First-principles data

Crystal; Space group; System; Method; Remark; Result
isolated Be⁰–Cu⁰ atom pair; -; lowest electronic state found, head-on collision, by centre-of-mass energy; scalar-relativistic MP2; not checked against measurements; "distance of closest approach (at 1 eV) 1.469 Å; distance of closest approach (at 3 eV) 1.349 Å; distance of closest approach (at 10 eV) 1.131 Å; distance of closest approach (at 30 eV) 0.896 Å; distance of closest approach (at 100 eV) 0.666 Å; distance of closest approach (at 300 eV) 0.4746 Å"
amorphous In-Ga-Zn oxide (In:Ga:Zn = 1:3:2); -; "O atom (bonded to 1 In and 3 Ga; 2.74 Å from the defect) at interstitial H (charge -1; as H on metal; nearest metals Ga at 1.6 Å, Zn at 1.8 Å, Ga at 3.0 Å, Ga at 3.3 Å and Zn at 3.4 Å)"; r2SCAN meta-GGA; "such values missed their lab check; a learned potential made the glass; usually not the lowest form at this charge"; "quadrupole coupling C_Q of ¹⁷O 1.03 MHz; field-gradient asymmetry η 0.69"
SiMe3Cl adsorbed on hydroxylated monoclinic HfO2(-111), with 2.3 terminal OH and 2.3 bridging OH per nm²; -; coverage 0.76 per nm², reacted: split into SiC3H9 (on O) and Cl (on Hf), 1 Si-Cl bond opened; RPBE-D3//r2SCAN+rVV10; "not checked against measurements; other products may be lower"; reactive adsorption energy from the gas (negative if exothermic) -1.55 eV
Ru growth on Ru(0001) by thermal ALD with EBBDRu followed by CH3CH(CH3)OH; -; doses: 10 Pa for 2 s then 100 Pa for 10 s, with 5 s purges, PhEt: ethylbenzene; a mean-field microkinetic model on r2SCAN+rVV10//rev-vdW-DF2 (worse than guessing on published processes); "this model missed its lab check; the precursor already loosens a ligand as it lands; the model has no sink for the precursor's carbon, so any that stays limits growth; no growth of Ru, with solid C favoured; that may be false, as this functional puts deposition too far uphill"; "net Ru growth per cycle (100 °C) 0.00 atoms/nm²; net Ru growth per cycle (200 °C) 0.00 atoms/nm²; net Ru growth per cycle (300 °C) 0.00 atoms/nm²; net Ru growth per cycle (400 °C) 0.00 atoms/nm²"
V_O defect in amorphous Ga-Zn oxide, Ga/Zn = 2/1; -; -; HSE06 (relaxed in HSE06); "a learned potential made the glass; not checked against measurements; the RPA puts such levels lower in energy"; "standard deviation over sites of the transition level (+2/0) 0.30 eV; standard deviation over sites of the transition level (+2/0, after any downhill hop at each charge) 0.35 eV; standard deviation over sites of the transition level (+2/0, with both charges kept at one site) 0.29 eV"
polar orthorhombic (Pca21) ZrO2 with Ce on 6.25% of the cation sites; -; (001) film at -2% biaxial strain, one quasi-random Zr30Ce2O64 cell, uniform polarization reversal through the tetragonal structure; r2SCAN meta-GGA; "the same calculation in r2SCAN+rVV10 missed its lab check; real films switch at far lower fields"; "intrinsic coercive field from the path's steepest slope (forward) 9.2 MV/cm; intrinsic coercive field from the path's steepest slope (backward) 8.7 MV/cm"
Al(CH3)3 + Si2H6 → AlH(CH3)2 + CH3SiH2SiH3 (gas-phase ligand exchange); -; -; ωB97M-V//ωB97X-D3(BJ); -; "Eckart tunneling factor at the highest transition state (100 °C) 1.1; Eckart tunneling factor at the highest transition state (200 °C) 1; Eckart tunneling factor at the highest transition state (300 °C) 1; Eckart tunneling factor at the highest transition state (400 °C) 1"
InAs; F-43m; perfect screw dislocation, Burgers vector 1/2⟨110⟩, line along ⟨110⟩, core structure: glide set, reconstructed with a double period, dipole array with cores 21 Å apart; r2SCAN meta-GGA; the same calculation in HSE06 missed its lab check; "highest filled level above the bulk valence band (with a bulk gap of 0.08 eV) 0.04 eV; lowest empty level above the bulk valence band (with a bulk gap of 0.08 eV) 0.20 eV"
N on O's site in amorphous In-Ga-Zn oxide (In:Ga:Zn = 5:1:3); -; at an O site originally bonded to Zn at 1.91 Å, Zn at 1.98 Å, In at 2.16 Å, In at 2.23 Å, Fermi level at the conduction band minimum, against ½N2 and ½O2; HISS; "a learned potential made the glass; not checked against measurements, and a related check on crystals missed; a single hole may be bound too weakly; one site in one model"; formation energy (charge 0) 5.25 eV
a shorted capacitor of wurtzite AlN (0001) between SrO-ended SrNbO3(001) electrodes; -; 8 cation planes thick, cubic perovskite SrNbO3 strained to fit the film, abrupt single-domain model; RPBE on r2SCAN+rVV10 geometries; "the same calculation in HSE06 missed its lab check; the electrode is strained by up to 5.7%; an electrode reconstructed; sensitive to spin"; "electron barrier (interface that the polarization points away from) 3.40 eV; electron barrier (interface that the polarization points toward) 0.52 eV; hole barrier (interface that the polarization points away from) 0.83 eV; hole barrier (interface that the polarization points toward) 3.71 eV"
the gas-phase dissociative ionization e⁻ + Be(OH) → Be⁺ + OH + 2 e⁻; -; -; r2SCAN-D4//ωB97X-D3(BJ); not checked against measurements; thermochemical threshold energy at 0 K 13.61 eV
reactant complex of the gas-phase reaction Zr(N(CH3)2)4 + SiH3NHSiH3 → Zr(N(SiH3)2)(N(CH3)2)3 + HN(CH3)2; -; "singlet; second reactant: a molecular model of an imide bridge; surface modeled: silicon nitride"; ωB97X-D3(BJ); -; "entropy at 298 K and 1 bar relative to the separated reactants -237.1 J/(mol K); N-Si distance (additional bond between the two reactants) 2.03 Å; N-Si Mayer bond order (additional bond between the two reactants) 0.55; total Hirshfeld charge on the first reactant's atoms 0.14 e"
Hf-alloyed anatase TiO2 with 1 Hf on the Ti sublattice per 8 formula units; -; (101) film at -2% biaxial strain, space group Cm, the ideal anatase cell's axes; DFT (PBEsol); "not checked against measurements; the cell is polar, so this may be a frozen ferroelectric's response; includes local shifts around the defects"; ionic polarization from formal charges 1.9 μC/cm²
the 180° domain wall on (010) in polar orthorhombic (Pca21) Hf0.875Zr0.125O2; -; with the tetragonal pattern reversed and the polar layers in register, which is locally Pbca, one random arrangement of 168 sites; r2SCAN on r2SCAN+rVV10 geometries; not checked against measurements; "wall energy -26 mJ/m²; mean barrier for the wall to move one step, held flat (with oxygen crossing the cation plane) 260 mJ/m²"
CH2C(CH)N* → CHC(CH)N* + H* on the Si-terminated CoSi2(111) surface; -; -; rev-vdW-DF2; not checked against measurements; reaction energy (each species adsorbed separately) 0.56 eV
amorphous Al2O3 with 7.2 OH per nm²; -; "reaction O-H* + Mo(PhEt)2 → O-Mo(PhEt)(PhEt·H)* (Mo(PhEt)2 = bis(ethylbenzene)molybdenum) at a full inhibitor layer of aniline (bound by aniline + OH* → C6H6N* + H2O; 4.5 per nm²), less one molecule per cell,, 1.11 nm² cell, gas at 10 Pa"; transition-state theory on HSE06-D3(BJ)//r2SCAN+rVV10; "not checked against measurements; from a constrained structure, not a true saddle; one patch of a glass that a learned potential made; the slab has a lower form; with estimated vibrations"; log10 of the rate constant of the reaction from the adsorbed state in s⁻¹ (250 °C) -55.8
gaseous Ir(EtCp)(CO)2; -; name: dicarbonyl(ethylcyclopentadienyl)iridium; ωB97M-V without VV10//ωB97X-D3(BJ); -; dipole moment 3.85 D
Si44N62H26 model of a-SiN:H with 20% hydrogen content; -; reaction Si-H + H2S → Si-SH + H2 of one molecule with one Si-H bond, at one 1.48 Å bond picked for a low product, with the attacked Si bonded to 1 H and 3 N, and the leaving H to 1 Si; PBE0-D3(BJ) on r2SCAN+rVV10 geometries; "barely checked against measurements; the glass is a bond-switching model; probably about 0.2 eV too low, to judge by coupled cluster on molecules"; "transition-state energy (relative to the free gas and the empty glass) 1.27 eV; activation barrier (from the molecule's lowest state beside the bond) 2.02 eV"
gas-phase ion-pair formation e⁻ + ZrF4(PMe3) → ZrF4⁻ + PMe3⁺ + e⁻; -; -; r2SCAN-D4//ωB97X-D3(BJ); not checked against measurements; thermochemical threshold energy at 0 K 7.79 eV
gaseous AlH3(OMe2); -; name: (dimethyl ether)trihydridoaluminium; ωB97M-V//ωB97X-D3(BJ); "not checked against measurements; the ion is at best metastable"; anion vertical detachment energy (the anion is in loosely held pieces) 1.05 eV
reactant complex of the gas-phase reaction Si(CH3)2(N(CH3)2)2 + SiH3OH → Si(CH3)2(OSiH3)(N(CH3)2) + HN(CH3)2; -; "singlet; second reactant: a molecular model of a lone silanol, in its smallest model; surface modeled: silica"; PW6B95-D3(BJ)//ωB97X-D3(BJ); not checked against measurements; enthalpy at 298 K relative to the separated reactants -32.9 kJ/mol
aqueous conversion of [HfF(OH)2(H2O)4]⁺ (pentagonal bipyramidal, singlet) to [HfF(OH)2(H2O)3]⁺ (octahedral, singlet); -; balanced by liquid water; r2SCAN-D4/SMD//B3LYP-D4 with no outer waters; not checked against measurements; standard Gibbs energy change at 25 °C -9.5 kJ/mol
NH3 on a (2×2)-O overlayer at fcc hollows on Ir(111), θ_O = 1/4 ML; -; coverage 0.98 per nm², intact; r2SCAN+rVV10; -; "deformation energy of the surface 0.09 eV; deformation energy of the adsorbate 0.01 eV; interaction energy of the deformed adsorbate and surface -1.84 eV; nonlocal dispersion term of the adsorption energy -0.22 eV; zero-point energy change on adsorption 0.15 eV; highest harmonic wavenumber of the adsorbate 3517 cm-1"
single aluminum adatom on the aluminum-terminated (111) face of CsCl-structured RhAl; -; ideal cut, lowest-energy termination; r2SCAN meta-GGA; "this method missed its lab check on pure metals' adatoms; this ideal face wouldn't be stable in equilibrium"; migration barrier 1.03 eV
the gas-phase dissociative electron attachment e⁻ + SiH2(py) → SiH2⁻ + pyridine; -; py: pyridine; r2SCAN-D4//ωB97X-D3(BJ); not checked against measurements; thermochemical threshold energy at 0 K 0.16 eV
gaseous Hf(SiH3)Cl3; -; name: trichloro(silyl)hafnium; ωB97X-D3(BJ); -; "Hf-Si distance 2.688 Å; Hf-Cl distance (center to ligand) 2.315 Å; smallest Cl-Hf-Cl angle 114 degrees; largest Cl-Hf-Cl angle 115 degrees; Cl-Hf-Si angle 104 degrees"
aqueous cleavage of the Si-H bond of Si(SiH3)(PH2)(OH)-H (a cluster model of silicon with phosphorus) by HF; -; 3 further explicit waters, etchant at 1 mol/L, associative path; ωB97M-V/SMD//B3LYP-D4; this method missed its lab check; "Gibbs energy of the reactant complex relative to the separated reactants (25 °C) 25.4 kJ/mol; Gibbs energy of the intermediate relative to the separated reactants (adduct, 25 °C) 55.3 kJ/mol; Gibbs energy of the second transition state relative to the separated reactants (Si-H breaks and H transfer, 25 °C) 67.0 kJ/mol; Gibbs energy of the product complex relative to the separated reactants (25 °C) -77.1 kJ/mol"
wurtzite CoO(0001) with 5.7 bridging OH per nm² (a model of cobalt's native oxide); -; reaction HfCp(OMe)3 → Hf(C5H5)(OMe)2* + OMe* (HfCp(OMe)3 = (cyclopentadienyl)trimethoxohafnium), 1.40 nm² cell; HSE06-D3(BJ)//r2SCAN+rVV10; "r2SCAN+rVV10 missed its lab check on barriers; includes a rearrangement of the surface; other bonds change too; the saddle may be that of another motion"; activation barrier (from the adsorbed state) 0.39 eV
the reaction SiF2I2* → SiF2I* + I* on Ni/Si-terminated NiSi(111); -; -; rev-vdW-DF2; -; "Si-I distance in the transition state (breaking bond) 2.61 Å; magnitude of the transition state's imaginary frequency (rigid slab) 49 cm-1; net Bader charge on the adsorbate in the transition state -0.16 e; zero-point correction to the forward barrier -0.03 eV"
IGZO; P2/m; complex formed by a F-for-O substitution and a N-for-O substitution, Ga and Zn ordered in rows, charge +1, spin 1/2, on the O site with 2 Ga and 2 Zn at a mean 2.03 Å and the O site with 3 In and 1 Zn at a mean 2.12 Å, about Cs symmetry, nucleus: F with 1 Zn at 2.20 Å and 3 In at 2.29 to 2.30 Å, part of the defect, 2.86 Å from the atom with the most spin; r2SCAN on HSE06 geometries; -; net spin on the atom (in its Voronoi cell) 0.007 electrons
reaction dmap* → CH3N(CH3)CH2CH(CH2)O* + H* on Al-terminated θ-CuAl2(001); -; dmap: 1-dimethylamino-2-propoxide; RPBE//rev-vdW-DF2; "not checked against measurements; the surface itself rearranges"; reaction energy (each species adsorbed separately) 0.32 eV
the gas-phase dissociative ionization e⁻ + SnOF2 → SnF2⁺ + O + 2 e⁻; -; -; ωB97M-V//ωB97X-D3(BJ); not checked against measurements; thermochemical threshold energy at 0 K 12.86 eV